First-principles data

## bond-breaking step that turns adsorbed HN(CH$_3$)$_2$ into adsorbed N(CH$_3$)$_2$ plus hydrogen adatom on Co/Si-terminated CoSi(100)
harmonic transition-state theory on r2SCAN+rVV10//rev-vdW-DF2 results
remark: the same calculation in rev-vdW-DF2 missed its lab check on barriers; the slab's lower magnetic state isn't used
log10 k$_f$(200 °C) in s⁻¹: 2.0
log10 k$_f$(300 °C) in s⁻¹: 3.9
log10 k$_f$(400 °C) in s⁻¹: 5.2
lg(k$_{rev}$/s⁻¹) at 300 °C, site-normalised, unit coverages: 4.3
log₁₀ of the surface reaction probability per collision from the gas phase at 300 °C: -0.2

## wurtzite Al$_{0.75}$Sc$_{0.25}$N with charge-compensating vacancies on 4.17% of cation sites and 4.17% of N sites, stress-free, one quasi-random Al34Sc12N46 cell
r2SCAN+rVV10 results
calculated density: 3.228 g/cc
effective polar phonon frequency for E ⊥ c: 610 cm-1
effective polar phonon frequency along c: 421 cm-1

## gaseous CH3C≡CH, name: propyne
binary-encounter-Bethe (BEB) theory on Hartree-Fock orbitals with an ωB97M-V threshold results
remark: not checked against measurements
k$_{iz}$ (Maxwellian, T$_e$ = 2 eV): 2e-16 m³/s
k$_{iz}$ (Maxwellian, T$_e$ = 3 eV): 1.6e-15 m³/s
k$_{iz}$ (Maxwellian, T$_e$ = 5 eV): 9.8e-15 m³/s
k$_{iz}$ (Maxwellian, T$_e$ = 10 eV): 4.9e-14 m³/s

## low-density non-crystalline InGaZnO$_4$ (mass density 5.53 g/cm³), Zn atom (bonded to 4 O; 3.47 Å from the defect) at an O vacancy holding two H (charge 0; as two H on metals; the missing O was bonded to 1 In and 2 Ga; nearest metals Ga at 1.6 Å, In at 2.2 Å, Ga at 2.5 Å, Zn at 2.9 Å and Ga at 3.6 Å)
LAK on r2SCAN geometries results
remark: such values missed their lab check; a learned potential made the glass
⁶⁷Zn quadrupolar coupling constant C_Q: -13.7 MHz

## gas-phase negative ion formation via e⁻ + CHF$_2$CF$_2$ → CHF$_2$CF⁻ + F, parent molecule: 1,1,2,2-tetrafluoroethyl radical
r2SCAN-D4//ωB97X-D3(BJ) results
remark: not checked against measurements
thermochemical reaction threshold ΔE(0 K): 3.38 eV

## clean (111) surface of copper, reaction Zr(NMe2)4 → C8H23N4Zr* + H* (by C-H scission; Zr(NMe2)4 = tetrakis(dimethylamido)zirconium) at a full inhibitor layer of butanethiol (bound by BuSH → C4H9S* + ½ H2; 6.1 per nm²), less one molecule per cell,, 1.48 nm² cell, gas at 10 Pa
transition-state theory on optB88-vdW//r2SCAN+rVV10 results
remark: not checked against measurements; with estimated vibrations
Arrhenius activation energy of the reaction from the adsorbed state at 250 °C: 2.38 eV
log10 of the rate constant from the adsorbed state in s⁻¹ at 250 °C: -12.2
log10 of the reaction probability per impingement at T = 250 °C: -23.5

## clean amorphous Al$_2$O$_3$ surface, reaction Al* + TiCl4(g) → [1 Ti in Al's place, with 1 Cl adsorbed]* + AlCl3(g) at a top Al atom (originally bonded to 3 O), 1.11 nm² cell
RPBE//r2SCAN+rVV10 results
remark: not checked against measurements; one patch of a glass that a learned potential made
reaction energy ΔE of the surface conversion: -0.50 eV

## clean (0001) surface of ruthenium, reaction CHO2* + H2O → HCOOH + OH* at a full inhibitor layer of HCOOH (bound by HCOOH → CHO2* + ½ H2; 7.6 per nm²), 1.57 nm² cell, gas at 10 Pa
transition-state theory on optB88-vdW//r2SCAN+rVV10 results
remark: r2SCAN+rVV10 missed its lab check on layers' densities and losses; other bonds change too
log k$_b$ (base 10, backward reaction, s⁻¹) at 250 °C: 3.6
Arrhenius-form activation energy for release of the gaseous product from the surface at 250 °C: 0.78 eV
log10(k$_{des}$/s⁻¹) of the gaseous product at 250 °C: 12.1